Computed values

Calculations on YFe₂GaC (Cmcm) with r2SCAN yield a density of states at the Fermi level of 0.42 per eV per atom.

Calculations on CuAuGa₂Te₄ (I4̄2m) with r²SCAN+rVV10 yield a density of states at the Fermi level of 0.013 per eV per atom.

Calculations on Mg₂PtSi₂ (P4/mbm) with r2SCAN yield a density of states at the Fermi level of 0.30 per eV per atom.

Calculations on α-TiAu with r2SCAN yield a density of states at the Fermi level of 0.51 per eV per atom.

With r2SCAN, we obtain for Co₅Zn₂AlB₂ (P4/mbm) a density of states at the Fermi level of 0.38 per eV per atom.

Calculations on Sr₂Ir₃Ga₉ (C2/c) with r2SCAN yield a density of states at the Fermi level of 0.34 per eV per atom.

Calculations on SrIrAl3 (Imma) with r2SCAN yield a density of states at the Fermi level of 0.27 per eV per atom.

With r2SCAN, we obtain for ordered Ba₀.₅Sr₀.₅In (Pmm2) a density of states at the Fermi level of 0.46 per eV per atom.

Calculations on Ba6Os2ON6 (R-3) with r2SCAN yield a density of states at the Fermi level of 0.26 per eV per atom.

Calculations on Sr₃Sn₂N₂ (I4/mmm) with r2SCAN yield a density of states at the Fermi level of 0.32 per eV per atom.

Calculations on FeRh6Pt5 (Immm) with r2SCAN yield a density of states at the Fermi level of 1.24 per eV per atom.

Calculations on Ca₄In₂O (I4₁/amd) with r2SCAN yield a density of states at the Fermi level of 0.14 per eV per atom.

With r2SCAN, we obtain for Sc₂ZrGaN (P4/mmm) a density of states at the Fermi level of 0.46 per eV per atom.

With r2SCAN, we obtain for Pd₂AuSn₄ (C2/m) a density of states at the Fermi level of 0.34 per eV per atom.

With r2SCAN, we obtain for PdF₃ (R3̄c) a density of states at the Fermi level of 0.15 per eV per atom.

With r2SCAN, we obtain for Mg₃Ir₃Ga₂B (P6̄2m) a density of states at the Fermi level of 0.35 per eV per atom.

With r2SCAN, we obtain for Ta₂OsB₂ (P4/mnc) a density of states at the Fermi level of 0.38 per eV per atom.

With r²SCAN+rVV10, we obtain for MnNbTe₄ (P2/m) a density of states at the Fermi level of 0.37 per eV per atom.

With r2SCAN, we obtain for Fe3Rh12Cu (P4/mmm) a density of states at the Fermi level of 0.88 per eV per atom.

With r2SCAN, we obtain for LaAgAl (Imm2) a density of states at the Fermi level of 0.53 per eV per atom.

With r2SCAN, we obtain for Co3Sn4 (R-3m) a density of states at the Fermi level of 0.40 per eV per atom.

Calculations on Pd₂AuBi (P4/mmm) with r2SCAN yield a density of states at the Fermi level of 0.32 per eV per atom.

Calculations on ordered NbW₁.₅Mo₀.₅ (Cmmm) with r2SCAN yield a density of states at the Fermi level of 0.44 per eV per atom.

With r²SCAN+U, we obtain for Magnéli phase V₅O₉ a density of states at the Fermi level of 0.12 per eV per atom.

Calculations on La₂Pd₂Ga (P4/mbm) with r2SCAN yield a density of states at the Fermi level of 0.64 per eV per atom.

With r2SCAN, we obtain for TiTaMo₆ (P4/mmm) a density of states at the Fermi level of 0.56 per eV per atom.

Calculations on ScHf₂As₃ (C2/m) with r2SCAN yield a density of states at the Fermi level of 0.33 per eV per atom.

With r2SCAN, we obtain for BaPt2Ga (R-3m) a density of states at the Fermi level of 0.44 per eV per atom.

With r2SCAN, we obtain for GdIrIn (P6̄2m) a density of states at the Fermi level of 0.65 per eV per atom.

Calculations on La₇ReBr₁₂ (R3̄) with r²SCAN+rVV10 yield a density of states at the Fermi level of 0.18 per eV per atom.

With r²SCAN+rVV10, we obtain for TlMnZrTe3 (Cmcm) a density of states at the Fermi level of 0.35 per eV per atom.

With r2SCAN, we obtain for HfNi₃Zn₉ (C2/m) a density of states at the Fermi level of 0.35 per eV per atom.